First-principles data

Within DFT (r2SCAN), Ba2Al5As5 in P3m1, no. 156 is found to have a K0 of 59 GPa.

Within G₀W₀@r2SCAN, ScSbO4 in Pnc2, no. 30 is found to have a calculated Eg^QP (G₀W₀) of 4.84 eV.

When Ta2O5 (phase not stated) is measured, the band gap is 3.9 eV. B-ditantalum pentoxide was studied in hybrid DFT (HSE06), where its calculated energy gap equals 4.8 eV.

Within r2SCAN0, Sr16ThHf15O48 in P-1 is found to have a volume of 14 Å³ per atom.